First-principles data

Formula	System	Method	Remark	Result
vapour-phase ligand metathesis SiH<sub>2</sub>I<sub>2</sub> + Si(CH<sub>3</sub>)<sub>3</sub>(N(CH<sub>3</sub>)<sub>2</sub>) → SiHI<sub>2</sub>N(CH<sub>3</sub>)<sub>2</sub> + SiH(CH<sub>3</sub>)<sub>3</sub>	-	r2SCAN-D4//ωB97X-D3(BJ)	not checked against measurements	molar reaction enthalpy Δ<sub>r</sub>H at T = 298 K -16.7 kJ mol⁻¹
a Ga vacancy with added H near the interface of amorphous SiO2 on β-Ga2O3(-201)	2.5 Å into the β-Ga2O3 from interface 1	TASK	one site in one model; shallow levels aren't counted; includes a wider rearrangement of the stack	equilibrium charge state for E<sub>F</sub> at E<sub>V</sub> of β-Ga<sub>2</sub>O<sub>3</sub> 2 e; equilibrium charge state for E<sub>F</sub> at E<sub>C</sub> of β-Ga<sub>2</sub>O<sub>3</sub> -2 e
amorphous ternary oxide containing gallium and zinc in a mole ratio of 1 to 2	O atom (bonded to 4 Zn; 3.33 Å from the defect) at an O vacancy with one H 3.9 Å away (charge -1; as H on metal; the missing O was bonded to 4 Zn; the metals nearest to the vacant site are Zn at 1.6 Å, Zn at 1.8 Å, Zn at 1.9 Å, Zn at 2.1 Å and Zn at 2.9 Å)	HSE06 on r2SCAN geometries	such values missed their lab check; a learned potential made the glass; it may ionize in a larger cell; metals trap two of the electrons, and in HSE06 such forms are almost never as stable as charge +1	C_Q(¹⁷O) 1.86 MHz
reaction TiCpCl3* → TiCl3* + (Cp)* on Al-terminated Al3Ti(110) precovered with 17.1 H per nm²	lateral cell area: 1.4 nm²	harmonic transition-state theory on rev-vdW-DF2	this method missed its lab check on clean surfaces' barriers; the layer rearranges into a higher form than its reference, and a lower one may exist; the search may have missed a lower arrangement of the layer; the path may rise further; only an estimate, as no saddle converged; may be too fast, as any rise to the separated fragments isn't counted	log10(k<sub>f</sub>/s⁻¹) at 200 °C -1.0; log10(k<sub>f</sub>/s⁻¹) at 300 °C 1.4; log10(k<sub>f</sub>/s⁻¹) at 400 °C 3.1